DFT results

Calculations on HfTiNi2W2 (space group Imm2) with GGA-PBEsol (remark: doubtful: the cell and its end members may not have kept one structure) yield a mixing energy relative to HfTiNi4 and HfTiW4 in the F-43m structure of 148.4 meV atom⁻¹.